Computed values

crystal	symmetry	case	theory	result
Th3La5Sb8	R-3m, No. 166	-	r²SCAN+rVV10	density 7.29 g/cm³; energy above competing phases 0 meV/atom; cohesive energy 5.26 eV/atom; states at Fermi level 0.42 per eV per atom
Cd3Te2Se	Cc, No. 9	-	HSE06	theoretical least direct gap 1.47 eV
ZnAg2SiSe3S	Cm, No. 8	temperature: 300, mass of: Ag, mass: 63.5	Boltzmann equation in r²SCAN, with Ag's mass set to 63.5	share of the lattice thermal conductivity that is tunnelling between modes at 300 K by the Boltzmann equation in r2SCAN, with one element's mass changed 23.06 %; share of the heat-carrying phonons' scattering that is by four-phonon collisions at 300 K by the Boltzmann equation in r2SCAN, with one element's mass changed 26.4 %; free path beyond which half of the heat is carried at 300 K by the Boltzmann equation in r2SCAN, with one element's mass changed 16.1 nm; lattice thermal conductivity along a at 300 K by the Boltzmann equation in r2SCAN, with one element's mass changed 0.90 W/(m K); lattice thermal conductivity along b at 300 K by the Boltzmann equation in r2SCAN, with one element's mass changed 0.85 W/(m K); lattice thermal conductivity along c at 300 K by the Boltzmann equation in r2SCAN, with one element's mass changed 0.72 W/(m K)
Th2AsTe	R-3m, No. 166	spin-orbit: if heavy	the Boltzmann equation for a metal (on r²SCAN's electron-phonon coupling, with PBEsol's spin-orbit correction)	phonon-limited resistivity at 300 K 35.82 μΩ cm; phonon-limited resistivity at 300 K along the best direction in r2SCAN, with any correction for spin-orbit coupling 30.26 μΩ cm; ratio of the highest to the lowest resistivity by direction in r2SCAN, with any correction for spin-orbit coupling 1.87; mean free path of electrons at 300 K in r2SCAN, with any correction for spin-orbit coupling 4.5 nm; Drude lifetime of the electrons at 300 K in r2SCAN, with any correction for spin-orbit coupling 8.0 fs; resistivity at 300 K of a square wire 8 nm wide in r2SCAN, with any correction for spin-orbit coupling 43.9 μΩ cm